Calculated properties

| crystal | system | theory | remark | result |
|---|---|---|---|---|
| Re(0001) (clean surface) | ordered monolayer of the carboxylic acid C7H6O2 (R-COOH → RCOO* + ½ H2, R = phenyl), molecular coverage 3.81 nm⁻², 2 per periodic cell | r²SCAN+rVV10 on rev-vdW-DF2 geometries | not checked against measurements; a ring has leant over, and binds through its carbons | reaction energy per molecule (from the uncoated surface and the gas, negative if favourable) -2.22 eV |
| bare Ag(111) | ordered monolayer of the carboxylic acid C3H6O2 (R-COOH → RCOO* + ½ H2, R = ethyl), 5.56 molecules per nm², 2 per cell | rev-vdW-DF2 | not checked against measurements | reaction energy per molecule (from the uncoated surface and the gas, negative if favourable) -0.40 eV; reaction energy per area (from the uncoated surface and the gas, negative if favourable) -2.2 eV/nm²; work function of the uncoated surface 4.77 eV |
| rutile TiO2, clean (110) surface | ordered monolayer of the alcohol C18H38O (R-OH → RO* + H*, R = octadecyl, H* on a surface anion), molecular coverage 2.61 nm⁻², 1 per periodic cell | optB88-vdW on rev-vdW-DF2 geometries | not checked against measurements; sensitive to the slab's thickness | reaction energy per molecule (from the uncoated surface and the gas, negative if favourable) -3.24 eV |
| rutile SnO2, clean (110) surface | ordered monolayer of the amine C18H39N (R-NH2 → RNH2*, R = octadecyl), molecular coverage 4.66 nm⁻², 2 per periodic cell | optB88-vdW on rev-vdW-DF2 geometries | not checked against measurements; sensitive to the slab's thickness; not every molecule is bonded to the surface | reaction energy per molecule (from the uncoated surface and the gas, negative if favourable) -3.38 eV |
| bare Pt(111) | ordered monolayer of the thiol C11H25NS (R-SH → RS* + ½ H2, R = 11-aminoundecyl), 4.28 molecules per nm², 2 per cell | r²SCAN+rVV10 on rev-vdW-DF2 geometries | not checked against measurements | reaction energy per molecule (from the uncoated surface and the gas, negative if favourable) -2.67 eV; work function of the uncoated surface 5.84 eV |
| bare wurtzite ZnO(10-10) | ordered monolayer of the alcohol C8H18O (R-OH → RO* + H*, R = octyl, H* on a surface anion), molecular coverage 2.98 nm⁻², 1 per periodic cell | r²SCAN+rVV10 on rev-vdW-DF2 geometries | not checked against measurements | reaction energy per molecule (from the uncoated surface and the gas, negative if favourable) -2.10 eV |
| bare CoSi2(111), ending in a Si-Co-Si trilayer | ordered monolayer of the carboxylic acid C13H26O2 (R-COOH → RCOO* + ½ H2, R = dodecyl), molecular coverage 4.1 nm⁻², 2 per periodic cell | rev-vdW-DF2 | not checked against measurements | reaction energy per molecule (from the uncoated surface and the gas, negative if favourable) -2.17 eV; reaction energy per area (from the uncoated surface and the gas, negative if favourable) -8.9 eV/nm²; work function of the uncoated surface 5.32 eV |
| clean ZrN(100) surface | ordered monolayer of the carboxylic acid C19H38O2 (R-COOH → RCOO* + ½ H2, R = octadecyl), molecular coverage 3.82 nm⁻², 2 per periodic cell | r²SCAN+rVV10 on rev-vdW-DF2 geometries | not checked against measurements | reaction energy per molecule (from the uncoated surface and the gas, negative if favourable) -4.64 eV; work function of the uncoated surface 2.28 eV |
| bare GaN(10-10) | ordered monolayer of the amine C6H7N (R-NH2 → RNH2*, R = phenyl), 3.04 molecules per nm², 1 per cell | optB88-vdW on rev-vdW-DF2 geometries | not checked against measurements; protons moved, so the layer isn't quite the equation's product | reaction energy per molecule (from the uncoated surface and the gas, negative if favourable) -2.82 eV |
| bare Ni(111) | ordered monolayer of the thiol C12H23F3S (R-SH → RS* + ½ H2, R = 12,12,12-trifluorododecyl), 3.85 molecules per nm², 1 per cell | BEEF-vdW on rev-vdW-DF2 geometries | not checked against measurements | reaction energy per molecule (from the uncoated surface and the gas, negative if favourable) -1.71 eV; work function of the uncoated surface 5.28 eV |
| hexagonal 4H-SiC(0001) with one OH per top-layer Si | ordered monolayer of the silanetriol C2H8O3Si (O-H* + R-Si(OH)3 → O-Si(OH)2R* + H2O, R = ethyl), molecular coverage 3.49 nm⁻², 2 per periodic cell | optB88-vdW on rev-vdW-DF2 geometries | not checked against measurements; on the hexagonally stacked one of this polytype's two terraces; the silanes aren't cross-linked | reaction energy per molecule (from the uncoated surface and the gas, negative if favourable) -0.82 eV |
| clean TiN(100) surface | ordered monolayer of the phosphonic acid C11H26NO3P (R-PO(OH)2 → RPO3H* + ½ H2, R = 11-aminoundecyl), molecular coverage 3.74 nm⁻², 1 per periodic cell | optB88-vdW on rev-vdW-DF2 geometries | not checked against measurements | reaction energy per molecule (from the uncoated surface and the gas, negative if favourable) -4.60 eV |